r²SCAN+rVV10 predicts that CeSeSI2 in C2/m, monoclinic has a density of 4.73 g/cm³, an energy above competing phases of 50 meV/atom and a cohesive energy of 3.86 eV/atom. r²SCAN+D3 predicts that Mg(OH)2·H2O in P1, triclinic has a density of 2.11 g/cm³ and an energy above competing phases of 56 meV/atom.